First-principles data

formula, functional, remark, "reaction energy E_rxn, non-interacting separate adsorbates [eV]"
CH2CHCHCH2O(ads) → CH2CHCHCH2(ads) + O(ads) on the Ru(0001) surface, optB88-vdW//rev-vdW-DF2, not checked against measurements, -0.89